Simulation summary

Q: What does DFT-r2SCAN give for Ti2Ni3Cu3 (space group Pmm2)?
A: The bulk modulus B_0 is 182 GPa.